## SiMe3(OMe) adsorbed on Si(111), with one H on each top Si atom, molecularly adsorbed at 0.87 per nm²
CCSD(T)-corrected RPA+rSE//r²SCAN+rVV10 results
remark: not checked against measurements
adsorption energy, defined as E(adsorbate/surface) − E(surface) − E(free adsorbate): -0.30 eV

## Cl(ads) on Mo3Si(110) (Si termination, CO precoverage 3.0 nm⁻²), slab area 1.35 × 10⁻¹⁴ cm² per cell
rev-vdW-DF2 results
remark: this method missed its lab check on clean surfaces
energy of adsorption (negative = exothermic): -3.37 eV
adsorption energy difference from the bare surface (positive if weaker): -0.03 eV

## B2H6 adsorbed on bare hexagonal La2O3(0001), coverage 0.83 per nm², intact
r²SCAN+rVV10 results
remark: not checked against measurements; at best metastable, as a reacted form is lower in r2SCAN+rVV10
adsorption energy, defined as E(adsorbate/surface) − E(surface) − E(free adsorbate): -0.37 eV

## Al(EtCp)(CH3)2 adsorbed on Al/Ru-terminated RuAl(110)
r²SCAN+rVV10//rev-vdW-DF2 results
remark: the same calculation in rev-vdW-DF2 missed its lab check; an adsorbate's ring lies on the surface, and has nearly left its metal; the slab's lower magnetic state isn't used
energy of adsorption (negative = exothermic): -3.50 eV
formation energy relative to Al(s), CH4(g) and H2(g): 5.70 eV

## Cl atom on Ni-terminated δ-Ni2Si(100) with axes b < a < c and a precoverage of 15.3 Si atoms nm⁻², slab area 1.05 × 10⁻¹⁴ cm² per cell
RPBE//rev-vdW-DF2 results
remark: the same calculation in rev-vdW-DF2 missed its lab check on clean surfaces
energy of adsorption (negative = exothermic): -3.13 eV
adsorption energy difference from the bare surface (positive if weaker): -0.05 eV

## AlCl3 on NiAl(110) (Al/Ni termination) precovered by N,N′-diisopropylacetamidinate at 1.2 per nm², 1.64 nm² cell, iPr-amd: N,N'-diisopropylacetamidinate
r²SCAN+rVV10//rev-vdW-DF2 results
remark: the same calculation in rev-vdW-DF2 missed its lab check on clean surfaces
energy of adsorption (negative = exothermic): -1.89 eV

## SiH3CH3 adsorbed on silicon-terminated RhSi(011) with the MnP structure (lattice axes b < a < c) and a precoverage of 20.2 Rh per nm², slab area 1.58 × 10⁻¹⁴ cm² per cell
r²SCAN+rVV10//rev-vdW-DF2 results
remark: the same calculation in rev-vdW-DF2 missed its lab check on clean surfaces; it may split as it lands
energy of adsorption (negative = exothermic): -1.48 eV
adsorption energy difference from the bare surface (positive if weaker): -0.90 eV

## atomic Cl adsorbed on Si-terminated tetragonal MoSi2(112) precovered with 4.0 PF3 per nm², 1.24 nm² cell
RPBE//rev-vdW-DF2 results
remark: the same calculation in rev-vdW-DF2 missed its lab check on clean surfaces; the surface itself rearranges; the layer rearranges into a lower form than its reference; an adsorbed state may be short-lived; the layer has a lower arrangement that the search missed; the search may have missed a lower arrangement of the layer
energy of adsorption (negative = exothermic): -3.54 eV

## Mo(acac)3 adsorbed on Mo(110) precovered with 11.4 Si per nm², 1.75 nm² cell, acac: acetylacetonate
optB88-vdW//rev-vdW-DF2 results
remark: the same calculation in rev-vdW-DF2 missed its lab check on clean surfaces
energy of adsorption (negative = exothermic): -1.78 eV

## Al(C2H5)3 on C2H5-covered, Al-terminated Al3Ti(110) (C2H5 coverage 5.0 nm⁻²), slab area 1.4 × 10⁻¹⁴ cm² per cell
r²SCAN+rVV10//rev-vdW-DF2 results
remark: the same calculation in rev-vdW-DF2 missed its lab check on clean surfaces; it may split as it lands
energy of adsorption (negative = exothermic): -0.59 eV

## BH3 on acac-precovered Rh(211) (1.7 acac/nm²), 1.78 nm² cell, acac: acetylacetonate
r²SCAN+rVV10//rev-vdW-DF2 results
remark: the same calculation in rev-vdW-DF2 missed its lab check on clean surfaces; the slab's lower magnetic state isn't used
energy of adsorption (negative = exothermic): -3.02 eV

## O3 adsorbed on GaN(10-10), with one OH on each top Ga and one H on each top N, coverage 1.01 per nm², intact
RPBE-D3//r²SCAN+rVV10 results
remark: not checked against measurements
adsorption energy, defined as E(adsorbate/surface) − E(surface) − E(free adsorbate): -0.35 eV

## Cl/Al3Ta(110) (adatom, Al-terminated surface, preadsorbed C at 9.3 nm⁻²), slab area 1.4 × 10⁻¹⁴ cm² per cell
RPBE//rev-vdW-DF2 results
remark: the same calculation in rev-vdW-DF2 missed its lab check on clean surfaces; the surface itself rearranges; the layer rearranges into a lower form than its reference; the layer has a lower arrangement that the search missed; the search may have missed a lower arrangement of the layer; may include a further rebuilding of the surface
energy of adsorption (negative = exothermic): -4.20 eV

## CF2 at the mono-H-terminated Ge(111) surface, one H per topmost Ge, molecularly adsorbed at 0.80 per nm²
rev-vdW-DF2//r²SCAN+rVV10 results
remark: not checked against measurements; at best metastable, as a reacted form is lower in r2SCAN+rVV10
adsorption energy, defined as E(adsorbate/surface) − E(surface) − E(free adsorbate): -0.31 eV

## Zn(C2H5)2(ads) on Zn-precovered Ru(0001) with an Zn areal density of 15.7 × 10^14 cm⁻², slab area 1.02 × 10⁻¹⁴ cm² per cell
RPBE//rev-vdW-DF2 results
remark: the same calculation in rev-vdW-DF2 missed its lab check on clean surfaces
energy of adsorption (negative = exothermic): 0.48 eV

## HCN adsorbed on the Pt (111) facet
r²SCAN+rVV10//rev-vdW-DF2 results
remark: the same calculation in rev-vdW-DF2 missed its lab check
energy of adsorption (negative = exothermic): -1.36 eV
reaction energy to form it from the gases CH4, NH3 and H2: 2.23 eV

## adsorbed BF3 on a bare monoclinic HfO2 (001) surface, molecularly adsorbed at 0.95 per nm²
ωB97M-V//r²SCAN+rVV10 results
remark: not checked against measurements; partly dissociated, with a bond stretched by over 18%; the surface is metastable, as it has a lower form; at best metastable, as a reacted form is lower in r2SCAN+rVV10; a bond of the surface opens
adsorption energy, defined as E(adsorbate/surface) − E(surface) − E(free adsorbate): -3.09 eV

## Ta(NtBu)(NEt2)3 adsorbed on bare bixbyite In2O3(111), molecularly adsorbed at 0.56 per nm²
r²SCAN+rVV10 results
remark: not checked against measurements
adsorption energy, defined as E(adsorbate/surface) − E(surface) − E(free adsorbate): -2.64 eV

## Co(EtCp)2 adsorbed on Si-terminated CoSi2(111) precovered with 5.4 Cl per nm², slab area 1.49 × 10⁻¹⁴ cm² per cell
optB88-vdW//rev-vdW-DF2 results
remark: the same calculation in rev-vdW-DF2 missed its lab check on clean surfaces; includes a transfer of charge that depends on the cell, and is probably overstated
energy of adsorption (negative = exothermic): -3.17 eV
adsorption energy difference from the bare surface (positive if weaker): -1.22 eV

## PH3 adsorbed on a bare GaSb(110) slab, molecularly adsorbed at 0.63 per nm²
HSE06-D3//r²SCAN+rVV10 results
remark: the same calculation in r2SCAN+rVV10 missed its lab check
adsorption energy, defined as E(adsorbate/surface) − E(surface) − E(free adsorbate): -0.96 eV

## SiH2Cl2 adsorbed on (111)-oriented, Ni/Si-terminated NiSi after prior adsorption of 8.6 CO per nm², slab area 1.16 × 10⁻¹⁴ cm² per cell
r²SCAN+rVV10//rev-vdW-DF2 results
remark: the same calculation in rev-vdW-DF2 missed its lab check on clean surfaces; the surface itself rearranges
energy of adsorption (negative = exothermic): -0.43 eV
adsorption energy difference from the bare surface (positive if weaker): -0.01 eV

## Al(dmap)I2 adsorbed on Al/Cu-terminated θ-CuAl2(101), dmap: 1-dimethylamino-2-propoxide
RPBE//rev-vdW-DF2 results
remark: the same calculation in rev-vdW-DF2 missed its lab check; some starts fell apart, so it may be short-lived
energy of adsorption (negative = exothermic): 0.10 eV
ΔEf relative to Al(s), CH4(g), H2O(g), NH3(g), HI(g) and H2(g): 2.48 eV

## adsorbed CH4 on β-Si3N4(0001) with surface Si–H and NH densities of 6.0 and 6.0 nm⁻², molecularly adsorbed at 0.67 per nm²
RPBE-D3//r²SCAN+rVV10 results
remark: not checked against measurements
adsorption energy, defined as E(adsorbate/surface) − E(surface) − E(free adsorbate): -0.20 eV

## Ir(MeCp)(cod) adsorbed on Ir(111) precovered with 5.6 CO per nm², 1.61 nm² cell, cod: 1,5-cyclooctadiene
optB88-vdW//rev-vdW-DF2 results
remark: the same calculation in rev-vdW-DF2 missed its lab check on clean surfaces
energy of adsorption (negative = exothermic): -1.35 eV
adsorption energy difference from the bare surface (positive if weaker): 0.02 eV

## Zr(NEtMe)4 adsorbed on Si0.5Ge0.5(100), with OH on each dimer's Si and H on its Ge, on alternate sides of the row, molecularly adsorbed at 0.41 per nm²
rev-vdW-DF2//r²SCAN+rVV10 results
remark: not checked against measurements; one random arrangement of the alloy; at best metastable, as a reacted form is lower in r2SCAN+rVV10
adsorption energy, defined as E(adsorbate/surface) − E(surface) − E(free adsorbate): -0.93 eV

## Rh(CH2CHCH2)(CO)2 adsorbed on (110)-oriented, Al/Rh-terminated RhAl after prior adsorption of 4.0 C2H5 per nm², slab area 1.01 × 10⁻¹⁴ cm² per cell
rev-vdW-DF2 results
remark: this method missed its lab check on clean surfaces; the layer rearranges into a higher form than its reference, and a lower one may exist
energy of adsorption (negative = exothermic): -2.27 eV
adsorption energy difference from the bare surface (positive if weaker): 0.69 eV

## Si(CH3)3(OCH(CH2N(CH3)2)(CH3)) adsorbed on Cu(111)
optB88-vdW//rev-vdW-DF2 results
remark: the same calculation in rev-vdW-DF2 missed its lab check
energy of adsorption (negative = exothermic): -1.15 eV
E_f vs. CH4(g), NH3(g), H2O(g), SiH4(g) and H2(g): 3.14 eV

## CO2 adsorbed on a bare In0.5Ga0.5As(110) slab, molecularly adsorbed at 0.69 per nm²
ωB97M-V//r²SCAN+rVV10 results
remark: the same calculation in r2SCAN+rVV10 missed its lab check; the alloy is an ordered stand-in
adsorption energy, defined as E(adsorbate/surface) − E(surface) − E(free adsorbate): -0.39 eV

## CH4 adsorbed on bare monoclinic ZrO2(001), coverage 0.93 per nm², intact
r²SCAN+rVV10 results
remark: the surface is metastable, as it has a lower form
adsorption energy, defined as E(adsorbate/surface) − E(surface) − E(free adsorbate): -0.27 eV

## MgCp2 adsorbed on bare Ti(0001), coverage 0.84 per nm², intact
vdW-DF2 results
remark: the same calculation in r2SCAN+rVV10 missed its lab check; at best metastable, as a reacted form is lower in r2SCAN+rVV10
adsorption energy, defined as E(adsorbate/surface) − E(surface) − E(free adsorbate): -1.55 eV

## SiH(NMe2)3 adsorbed on fluorinated rutile SnO2(110), with 4.7 terminal F and 4.7 bridging F per nm², molecularly adsorbed at 0.78 per nm²
rev-vdW-DF2//r²SCAN+rVV10 results
remark: not checked against measurements; the gap nearly closes, so it's sensitive to the cell and method; depends on the slab's thickness; at best metastable, as a reacted form is lower in r2SCAN+rVV10
adsorption energy, defined as E(adsorbate/surface) − E(surface) − E(free adsorbate): -1.73 eV

## SiMe3(NHSiMe3) adsorbed on bare bixbyite Y2O3(111), molecularly adsorbed at 0.52 per nm²
r²SCAN+rVV10 results
remark: not checked against measurements
adsorption energy, defined as E(adsorbate/surface) − E(surface) − E(free adsorbate): -1.58 eV